Simulation summary

rev-vdW-DF2 predicts that SiH₂I₂ on Co/Si-terminated CoSi(100) with 3.2 Me-amd nm⁻² preadsorbed (1.56 nm² cell, Me-amd: N,N'-dimethylacetamidinate) (remark: it may split as it lands; the layer has a lower arrangement that the search missed) has an I-Si bond length of the adsorbed species of 2.47 angstrom and a Si-H bond length of the adsorbed species of 1.49 angstrom.
rev-vdW-DF2 gives SiH2I2 adsorbed on Si-terminated PtSi(011) (axes b < a < c) precovered with 6.3 I per nm² (1.58 nm² cell) (remark: the surface itself rearranges) an I-Si bond length of the adsorbed species of 2.46 angstrom and a longest Si-H bond length in the adsorbate of 1.49 angstrom.